Simulation summary

With r2SCAN+rVV10+SOC, we obtain for ordered K₂Sn₀.₅Ge₀.₅SeTe (space group Pm) a CBM effective mass of 0.36 m_e.